Simulation summary

r2SCAN+rVV10 predicts that C12H16FeN2O8 [P-1] has an electron density-of-states effective mass of 3.7 m_0, an effective density of states in the conduction band at 300 K of 1.8e+20 per cm³, a CB1–CB2 separation within the CBM spin channel of 0.07 eV, an energy of the opposite-spin conduction band minimum above the CBM of 0.06 eV, an effective hole mass of 41 m_0 and a m*_DOS,h of 12 m_0.